With r2SCAN, we obtain for an O substitutional on N next to H in an interstitial position (O(N)–H(i)) in cubic boron nitride [#216] (q = 0, C3v) a bond length H-B (at the defect) of 1.116 Å, a mean distance from O to 3 B neighbours (for the defect's O) of 1.548 Å and a net spin moment of 0 μB.

Calculations on the reaction Ru(dmbd)(CO)3* → Ru(CH3C(CH)C(CH2)CH3)(CO)3* + H* on Ru(0001) precovered with 7.5 CO per nm² (1.59 nm² cell, dmbd: 2,3-dimethylbutadiene) with harmonic transition-state theory on r2SCAN+rVV10//rev-vdW-DF2 (remark: the same calculation in rev-vdW-DF2 missed its lab check on clean surfaces' barriers; the barrier may be too high, as the path starts above the reactants' lowest state; only an estimate, as no saddle converged; may be too fast, as any rise to the separated fragments isn't counted) yield a log10 of the forward rate constant in s⁻¹ (200 °C) of 4.2, a log10 of the forward rate constant in s⁻¹ (300 °C) of 5.8, a log10 of the forward rate constant in s⁻¹ (400 °C) of 7.0 and a log10 of the reaction probability per collision from the gas (300 °C, if the layer doesn't block it) of 0.0.

With HSE06+D3(BJ), we obtain for the hydrogen interstitial (H_i) in the vicinity of the monolayer MoS2/a-HfO2 interface (amorphous HfO2 layer, 0.5 Å away from interface 2, bonded to 1 oxygen when the charge is +1 and to 1 hafnium when it is -1) (remark: one site in one model; shallow levels aren't counted) a stable charge across the gap of monolayer MoS2 of 1 e.

With HSE06, we obtain for a Hf substitutional on Ga next to a Li substitutional on Ga (Hf(Ga)–Li(Ga)) in monoclinic gallium oxide (charge +1, spin 1, on the Ga site with 4 O at a mean 1.84 Å and the Ga site with 6 O at a mean 2.00 Å, about C1 symmetry, nucleus: Li with 4 O at 1.82 to 1.94 Å, part of the defect, 1.94 Å from the atom with the most spin) a principal ⁷Li hyperfine value (smallest in size) of -0.71 MHz, a principal ⁷Li hyperfine value (middle in size) of -2.38 MHz and a principal ⁷Li hyperfine value (largest in size) of -6.35 MHz.

With r2SCAN, we obtain for cubic trimolybdenum silicide [#223] (Cr3Si-type, uniaxial tension along [100], other stress components relaxed) (remark: past the first instability in r2SCAN) a stiffness of the softest long-wavelength acoustic wave (at 20% tensile strain) of 15.3 GPa and a stiffness of the softest long-wavelength acoustic wave (at 22.5% tensile strain) of 8.4 GPa.

With r2SCAN, we obtain for a C substitutional on O next to a Sn substitutional on Hf (C(O)–Sn(Hf)) in monoclinic hafnium oxide [#14] (O site in a shell of 3 Hf, mean radius 2.08 Å, charge states +1 and 0 with net moments of 1 μB and 2 μB respectively) (remark: one charge is never the lowest (negative U); the spin is unsure; from an extrapolated curve; such values missed their lab check) a relaxation energy (charge 0, from the geometry of charge +1) of 3.93 eV.

With ωB97X-D3(BJ), we obtain for the gas-phase protonolysis TS for Ru(NH2)2F3 + NH3 → Ru(NH2)3F2 + HF (reaction path with 2S+1 = 2) a Ru-F distance (breaking bond) of 2.35 Å, a Ru-F Mayer bond order (breaking bond) of 0.30, a H-N distance (breaking bond) of 1.32 Å, a H-N Mayer bond order (breaking bond) of 0.41, a Ru-N distance (forming bond) of 1.99 Å and a Ru-N Mayer bond order (forming bond) of 0.81.

With PBEsol, we obtain for nickel atoms randomly occupying aluminum lattice sites in cubic trinickel aluminide [#221] (12% Al-site defects, equivalent to 2.9 in every 100 lattice sites, spins initialized ferromagnetically) a shortest distance from Al to the nearest Al of 3.49 Å, a shortest distance from Al to the nearest Ni of 2.47 Å and a shortest distance from Ni to the nearest Ni of 2.43 Å.

Calculations on the reaction WH2Cp2(g) + 4 CH3CH2OH(g) → W(s) + 4 CH3CHO(g) + 5 C2H4(g) with r2SCAN+rVV10//rev-vdW-DF2 (remark: this method missed its lab check, putting depositions too far uphill) yield an electronic reaction energy of 3.58 eV, a reaction free energy with each gas at 1 bar (200 °C) of -0.27 eV, a reaction free energy with each gas at 1 bar (300 °C) of -0.98 eV and a reaction free energy with each gas at 1 bar (400 °C) of -1.69 eV.

Calculations on the gas-phase ligand exchange Ta(N(CH3)2)5 + Al(CH3)3 → Ta(N(CH3)2)4(CH3) + Al(N(CH3)2)(CH3)2 with PW6B95-D3(BJ)//ωB97X-D3(BJ) (remark: not checked against measurements) yield a reaction enthalpy at 298 K of -1.4 kJ/mol.

With r2SCAN ΔSCF, we obtain for an In atom (neighbours O at 2.11, 2.20, 2.38, 2.39, 2.48 and 2.60 Å; H at 1.75 Å; nearest metal In at 3.06 Å; 1.75 Å from the defect) at interstitial H (charge -1; as H on metal; nearest metals In at 1.7 Å, Ga at 2.6 Å, In at 2.8 Å, In at 3.0 Å and In at 3.4 Å) in amorphous In-Ga mixed oxide with a molar In-to-Ga ratio of 2:1 (remark: not checked against measurements; a learned potential made the glass; usually not the lowest form at this charge; includes a lasting rearrangement of the glass; without the cell's charged background, about 0.2 eV higher per unit of positive charge) a core-level In 3d binding-energy shift (relative to its element's mean in the defect-free film) of 0.06 eV.

Calculations on a 4-layer stack of WSi2N4 in AbBcBbA BcCaCcB CaAbAaC BcCaCcB stacking (sites labeled bottom to top, uppercase for anions and lowercase for cations) with HSE06 on r2SCAN+rVV10 geometries (remark: not checked against measurements) yield a share of the conduction band minimum on layer 1 from the bottom of 0.00 %, a share of the conduction band minimum on layer 2 from the bottom of 0.00 %, a share of the conduction band minimum on layer 3 from the bottom of 100 % and a share of the conduction band minimum on layer 4 from the bottom of 0.00 %.

With PBEsol on r2SCAN geometries, we obtain for the recoil ejection of Si2Br5 from the surface of clean Si(100)-p(2×2) buckled-dimer surface after addition of 13.5 Br atoms per nm² (1.18 nm² cell, 0 K, initial velocity along the outward normal given to the whole Si2Br5 unit, which is anchored by 1 Si-Si bond and whose Si sits 3.48 Å below the top atom) (remark: the same calculation in r2SCAN missed its lab check on differences between elements' cohesive energies) a frozen-atom removal energy (to take neutral Si2Br5 far away with every atom frozen) of 2.35 eV.

Calculations on Ga on Al's site next to interstitial H in α-Al2O3 [R-3c] (net spin 0 μB at charge -1 and 1 μB at charge -2) with r2SCAN (remark: from an extrapolated curve; such barriers missed their lab check, and real ones can be far lower) yield a classical capture barrier from the configuration-coordinate curves (electron capture at charge -1) of 0.36 eV and a Marcus capture barrier (electron capture at charge -1) of 0.35 eV.

With r2SCAN+rVV10//rev-vdW-DF2, we obtain for CH3OH* → CH2OH* + H* on Ir(111) precovered with 9.7 O/nm² (surface cell area 1.03 nm²) (remark: the same calculation in rev-vdW-DF2 missed its lab check on clean surfaces' barriers; the layer rearranges into a higher form than its reference, and a lower one may exist; the barrier may be too high, as the path starts above the reactants' lowest state; the search may have missed a lower arrangement of the layer) an activation barrier from the adsorbed reactant of 1.41 eV and a reverse activation barrier from the separately adsorbed products of 0.79 eV.

With rev-vdW-DF2, we obtain for MoF5* → MoF4* + F* on Mo(110) precovered with 10.7 O/nm² (surface cell area 1.12 nm²) (remark: this method missed its lab check on clean surfaces' barriers; the layer has a lower arrangement that the search missed; the barrier may be too high, as the path starts above the reactants' lowest state; the layer rearranges into a higher form than its reference, and a lower one may exist) an energy of the transition state relative to the gas-phase reactant of -0.84 eV and an energy of the transition state less that on the clean surface, both relative to the gas of 3.07 eV.

Calculations on zinc blende Al0.67Sc0.33N with Ca on 2.08% of the cation sites and Si on 2.08% of the cation sites (stress-free, one quasi-random Al30Sc16SiCaN48 cell) with PBEsol (remark: not checked against measurements) yield an energy relative to the wurtzite phase of 106.0 meV per formula unit.

With HSE06-D3(BJ)//r2SCAN+rVV10, we obtain for the etch step (*N)2(*NH)Si(NH2) + HF(g) → (*N)2(*NH)SiF + NH3(g) (HF replacing NH2) on a-Si3N4 (NH2 areal density = 4.3 nm⁻², NH areal density = 4.3 nm⁻²) (Si site, reactant r(Si-N) = 1.71, 1.71, 1.81, 1.85 Å, rupture of the 1.71 Å bond, A_cell = 1.16 nm²) (remark: not checked against measurements; a proton is already shared or passed in the adsorbed state; one patch of a glass that a learned potential made; one site of one small amorphous model; the surface is metastable, as it has a lower form) an adsorption energy before reaction (negative if bound) of -0.86 eV.

Calculations on the band of the wag of CH2 bonded to C and N (2 modes per cell) at the reacting site after the step O-H* + SiMe3(NC4H8) → O-SiMe2(NC4H8)* + CH4 on α-cristobalite SiO2(101) with 4.9 single silanols per nm² (1.6 nm² cell) with r2SCAN+rVV10 (remark: such values missed their lab check in r2SCAN+rVV10; the product may have lower forms) yield a harmonic wavenumber of the band's lowest mode of 1345 cm-1 and a harmonic wavenumber of the band's highest mode of 1373 cm-1.

Calculations on tetragonal HfO2:Se (P42/nmc), 3.12% anion-site substitution (Hf32O62Se2 cell at its equilibrium lattice parameters) with LDA (remark: not checked against measurements; the tetragonal cell is distorted, and is tetragonal only on average) yield a mean optical permittivity of 5.42.

With HSE06, we obtain for O_i in the interfacial region of Al2O3 on Si(001) (7.7 Å into the Si from interface 2, the lower (001) face of Si against Al2O3, bonded to 2 Si at charge 0, Fermi level at the VBM of Si, against O2 molecules) (remark: one site in one model; not converged with the cell's size; not checked against measurements) a formation energy (charge 0) of -2.79 eV.

Calculations on the removal of one surface atom as SiCl(g) on 4H-polytype SiC(000-1) with a single H on each top C atom, after it has adsorbed 1.0 HCl per nm² (0.98 nm² surface cell) with HSE06//r2SCAN+rVV10 (remark: not checked against measurements; a rebuilt layer, which a real surface needn't reach; an upper bound; on the hexagonally stacked one of this polytype's two terraces) yield a removal energy (at the easiest site found, with any ligands taken from the surface) of 8.83 eV.

With r2SCAN+rVV10, we obtain for a free-standing (110) film of 4 cation layers cut from rutile (P42/mnm) TiO2 (2×1 cell, with 1 × (3 O replaced by 2 N) on each face per 38 Å² cell) (remark: not checked against measurements) a spacing between cation layers 1 and 2 (counted from the surface, mean of both faces) of 3.170 Å and a spacing between cation layers 2 and 3 (counted from the surface, mean of both faces) of 3.276 Å.

Calculations on a Cr substitutional on Ga (Cr(Ga)) in zinc-blende gallium phosphide (charge -2, spin 5/2, about Td symmetry, nucleus: Ga with 4 P at 2.31 to 2.38 Å, 3.83 Å from the atom with the most spin, mean of 12 alike) with r2SCAN on HSE06 geometries yield a net spin on the atom (in its Voronoi cell) of 0.029 electrons.